Simulation summary

Crystal & System & Functional & Remark & Nearest-neighbor Co–Ge distance [Å] & Spring constant for stretching between cobalt and the closest germanium atom [eV/Å²] & Co–Ge distance (2nd to 4th nearest Ge atoms) [Å] & Bond-stretching force constant between cobalt and each of its 2nd to 4th closest germanium atoms [eV/Å²] \\
\hline
Ge & substitutional cobalt atom (Co_Ge), neutral charge state with 1 unpaired electron & HSE06 hybrid DFT & from a small supercell, whose images affect the defect strongly & 2.38 & 6.9 & 2.40 & 5.1 \\